Computed values

Formula; Symmetry; System; Method; Result
C18H12P4; P-1; at 2 GPa; r2SCAN+D3(BJ); m_h* (harmonic average over directions) 0.558 m_0
Zn2LaSrSi2; P-3m1; -; SG4; atomic volume 22.4 A^3/atom
Sn8AuNi7; P-3m1; -; SG4; atomic volume 17.4 A^3/atom
Sr4Au3Sn; Pmm2; -; DFT (LDA); mean density of states in a window of roughly ±0.2 eV centred on E_F 0.664 states/eV per atom